PBE+D3 run on Pd in Fm-3m finished: spin moment per Pd atom = 0.00 Bohr magnetons